First-principles data

| Crystal | Space group | Theory | Result |
|---|---|---|---|
| Ni2Rh6Ga intermetallic | C2/c, No. 15 | DFT-r2SCAN | total magnetic moment per atom 0.47 Bohr magnetons per atom |
| Cs2Rb2BeSb2 | R-3m | r2SCAN+rVV10 shifted to the HSE06 gap | calculated E_onset − E_g 0.43 eV; direct-transition absorption onset at α = 10 × 10⁴ cm⁻¹ 2.48 eV; α at 589 nm (direct transitions only) 0.28 per μm; ideal solar cell efficiency for a 0.5 μm thick absorber with direct absorption only 15.2 % |
| Zr2Mo intermetallic | Cmcm, No. 63 | DFT-r2SCAN | ΔH_f 0.04 eV/atom |
| Y4Ni3Ga intermetallic | Pmm2, No. 25 | DFT-r2SCAN | ρλ along the worst axis 64.9 ×10⁻¹⁶ Ω m² |